{"compound": "Sn2Si4As3P3", "system": "two-dimensional structure", "method": "DFT-r2SCAN", "remark": "doubtful: it includes the strain energy of another functional's geometry", "formation energy from the elements [eV per atom]": 0.0}